DFT results

## MgZnS2 [R3m], biaxial ε∥ = -4.5%, (0001) plane
r2SCAN results
volume: 19.8 Å³/atom

## Cu4TiTe4 [I-42m], +1.5% strain along [110], no Poisson relaxation
PBEsol results
remark: without LO-TO splitting
ω_max(Γ): 279 1/cm